Task: estimate the r2SCAN+rVV10 result for the P21/c monoclinic phase of ZrO₂ with Al dopants on 6.25% of cation sites and Ta co-dopants on 6.25% (ε_xx = ε_yy = -2% referred to the polar phase's (001) plane, this phase's own lowest-energy orientation, one SQS realization, Zr₂₈Al₂Ta₂O₆₄).
Answer: average Bader charge of Zr 2.67 e